1. amorphous Si–Al–Y–O (23.9 at.% Si, 8.8 at.% Al, 2.5 at.% Y and 64.8 at.% O): a learned potential mass density 2.503 g/cm^3, number of atoms per unit volume 69.61 atoms/nm³, ⟨CN_cation⟩ 4.196
2. amorphous Al–Hf–Y–O (30.4 at.% Al, 5.4 at.% Hf, 3.1 at.% Y and 61.1 at.% O): r2SCAN+rVV10 (remark: a learned potential made the glass) mass density 4.508 g/cm^3, Young's modulus 146 GPa, ⟨CN_cation⟩ 5.04, bond length (mean) 1.917 angstrom, E_form -3.36 eV per atom
3. amorphous Si68Li16P16 oxide: r2SCAN+rVV10 (remark: a learned potential made the glass) mass density 2.218 g/cm^3, Young's modulus 54.1 GPa, ⟨CN_cation⟩ 3.92, bond length (mean) 1.652 angstrom, E_form -2.81 eV per atom
4. amorphous Ta–Ti–Ge–Hf–O (16 at.% Ta, 6.4 at.% Ti, 6.1 at.% Ge, 2.1 at.% Hf and 69.3 at.% O): r2SCAN with HSE06's shift (remark: a learned potential made the glass) calculated Tauc band gap 4.50 eV, refractive index at a wavelength of 633 nm 2.081
5. amorphous Si–Y–O (21.7 at.% Si, 13.9 at.% Y and 64.3 at.% O): HSE (remark: a learned potential made the glass) calculated band gap including tail states 5.84 eV
6. amorphous Si–Mg–O–N (24.5 at.% Si, 19.3 at.% Mg, 32 at.% O and 24.2 at.% N): r2SCAN with HSE06's shift (remark: a learned potential made the glass) calculated Tauc band gap 4.74 eV, refractive index at a wavelength of 633 nm 1.782
7. amorphous Al–Hf–O–N (21.6 at.% Al, 18.4 at.% Hf, 41.4 at.% O and 18.6 at.% N): r2SCAN+rVV10 (remark: a learned potential made the glass) mass density 6.672 g/cm^3, Young's modulus 163 GPa, ⟨CN_cation⟩ 5.06, bond length (mean) 1.987 angstrom, E_form -2.80 eV per atom
8. amorphous Hf69Y31 oxide: r2SCAN+rVV10 (remark: a learned potential made the glass) mass density 8.374 g/cm^3, Young's modulus 146 GPa, ⟨CN_cation⟩ 6.58, bond length (mean) 2.178 angstrom, E_form -3.80 eV per atom
9. amorphous Hf–Mg–Si–Al–O (25.4 at.% Hf, 4.6 at.% Mg, 3.2 at.% Si, 2.1 at.% Al and 64.8 at.% O): r²SCAN (remark: a learned potential made the glass) low-frequency dielectric constant 15.4
10. amorphous Hf–La–O–N (33.4 at.% Hf, 5 at.% La, 36.4 at.% O and 25.3 at.% N): r2SCAN+rVV10 (remark: a learned potential made the glass) mass density 9.445 g/cm^3, Young's modulus 145 GPa, ⟨CN_cation⟩ 6.01, bond length (mean) 2.188 angstrom, E_form -2.88 eV per atom
11. amorphous Si:H (60 at.% Si and 40 at.% H, 1.854 g/cm3): r²SCAN (remark: a learned potential made the glass) low-frequency dielectric constant 9.86
12. amorphous In57Zn35W8 oxide: r2SCAN with HSE06's shift (remark: a learned potential made the glass) refractive index at a wavelength of 633 nm 2.125
13. amorphous In–Zn–Si–Sn–O (19.2 at.% In, 13.1 at.% Zn, 5.3 at.% Si, 3.3 at.% Sn and 59.1 at.% O): r2SCAN+rVV10 (remark: a learned potential made the glass) mass density 5.935 g/cm^3, Young's modulus 105 GPa, ⟨CN_cation⟩ 4.99, bond length (mean) 2.047 angstrom, E_form -1.91 eV per atom
14. amorphous TiNi (atomic ratio Ti:Ni = 68:32): r²SCAN (remark: a learned potential made the glass) mass density 5.732 g/cm^3, average coordination number Z 12.4, bond length (mean) 2.770 angstrom, E_form -0.168 eV per atom
15. amorphous Zn–Sn–W–O (19.8 at.% Zn, 12.5 at.% Sn, 5.7 at.% W and 62 at.% O): r²SCAN (remark: a learned potential made the glass) low-frequency dielectric constant 15.0
16. amorphous Al50Sr37Si13 oxide: a learned potential mass density 3.446 g/cm^3, number of atoms per unit volume 68.96 atoms/nm³, ⟨CN_cation⟩ 5.079
17. amorphous Sn–In–Zn–O (20.8 at.% Sn, 12.8 at.% In, 2.9 at.% Zn and 63.6 at.% O): r2SCAN+rVV10 (remark: a learned potential made the glass) mass density 6.605 g/cm^3, Young's modulus 111 GPa, ⟨CN_cation⟩ 5.68, bond length (mean) 2.094 angstrom, E_form -1.75 eV per atom
18. amorphous GeTe (atomic ratio Ge:Te = 34:66): r2SCAN+D3 (remark: a learned potential made the glass) E_form 0.0517 eV per atom
19. amorphous Sn–Al–Ga–Zn–O (27.5 at.% Sn, 2.8 at.% Al, 2.8 at.% Ga, 1.7 at.% Zn and 65.2 at.% O): r2SCAN with HSE06's shift (remark: a learned potential made the glass) refractive index at a wavelength of 633 nm 2.026
20. amorphous AsTeS (atomic ratio As:Te:S = 41:40.1:18.9): a learned potential mass density 4.770 g/cm^3, number of atoms per unit volume 32.66 atoms/nm³, MCN 2.51
21. amorphous Hf–Zr–Al–O–N (19.7 at.% Hf, 11.3 at.% Zr, 4.2 at.% Al, 57.6 at.% O and 7.1 at.% N): r2SCAN+rVV10 (remark: a learned potential made the glass) mass density 7.608 g/cm^3, Young's modulus 144 GPa, ⟨CN_cation⟩ 6.02, bond length (mean) 2.092 angstrom, E_form -3.40 eV per atom
22. amorphous GeAsTeSe (atomic ratio Ge:As:Te:Se = 25:24:13.3:37.7): r2SCAN+D3 (remark: a learned potential made the glass) E_form -0.0495 eV per atom
23. amorphous GeSeS (atomic ratio Ge:Se:S = 42:18:40): r2SCAN with HSE06's shift (remark: a learned potential made the glass) refractive index at a wavelength of 1550 nm 2.698
24. amorphous Sn58Zn34Zr8 oxide: r²SCAN (remark: a learned potential made the glass) low-frequency dielectric constant 15.9